Simulation summary

Within rev-vdW-DF2, gaseous Zr(C11H20N3)(iPr-guan)(NMe2)2 (C11H20N3 has SMILES CC(C)(C)n1ccn(C(C)(C)C)c1=[N-]) (from the crystal with space group P212121, 4 formula units per primitive cell, hypothetical packing copied from the Ti analogue) is found to have a dipole moment of 4.69 D and a mean Zr-N bond length of 2.162 Å.
Within ωB97X-D3(BJ), gaseous IrH(EtCp)Cl(CO) is found to have a dipole moment of 5.68 D.
Within ωB97X-D3(BJ), gaseous CoHCl2I (remark: spin-contaminated; a species has a lower, rearranged form) is found to have a dipole moment of 1.36 D.
Within ωB97X-D3(BJ), gaseous Rh(CH2CHCH2)2(CH3C(O)O) is found to have a dipole moment of 1.97 D.
Within ωB97X-D3(BJ), gaseous Hf(CH3O)3Br is found to have a dipole moment of 3.86 D.
gaseous AlBi(tBu)3(Et)3 (from the crystal with space group P21/c, 4 formula units per primitive cell) was studied in rev-vdW-DF2, where its dipole moment equals 3.52 D, its mean Al-C bond length equals 2.037 Å, its mean Bi-C bond length equals 2.285 Å and its mean Al-Bi bond length equals 2.984 Å.
gaseous Ti(SiH3)(CH3)2Cp was studied in ωB97X-D3(BJ), where its dipole moment equals 2.84 D.
gaseous Nb(CH3CH2O)Cl4 was studied in ωB97X-D3(BJ), where its dipole moment equals 4.66 D.
gaseous SiBr2(NH2)2 was studied in ωB97X-D3(BJ), where its dipole moment equals 2.49 D.
Within ωB97X-D3(BJ), gaseous W(CH3CH2O)Cl5 is found to have a dipole moment of 4.67 D.
gaseous Pt(CH3C(O)O)Cl(CO)2 was studied in ωB97X-D3(BJ) (remark: a species has a lower, rearranged form), where its dipole moment equals 3.79 D.
Within ωB97X-D3(BJ), gaseous Mo(C6H6)(SiH3)2(CO)2 is found to have a dipole moment of 6.86 D.
gaseous RuH(PH2)(chd)(CO)2 (chd: 1,3-cyclohexadiene) was studied in ωB97X-D3(BJ) (remark: a species has a lower, rearranged form), where its dipole moment equals 3.30 D.
Within ωB97X-D3(BJ), gaseous Pt(CH3)(cod)Br (cod: 1,5-cyclooctadiene) is found to have a dipole moment of 6.79 D.
Within ωB97X-D3(BJ), gaseous Co(EtCp)2 is found to have a dipole moment of 0.55 D.
gaseous Hf(N(CH3)2)2(NH2)Cp was studied in ωB97X-D3(BJ), where its dipole moment equals 0.23 D.
Within ωB97M-V without VV10//ωB97X-D3(BJ), gaseous Pd(OH)(dmap) (name: (1-dimethylamino-2-propoxo)(hydroxo)palladium) is found to have a dipole moment of 4.59 D.
Within ωB97X-D3(BJ), gaseous Rh(CH3O)F5 (remark: spin-contaminated; a ground state's spin is unsure) is found to have a dipole moment of 6.31 D.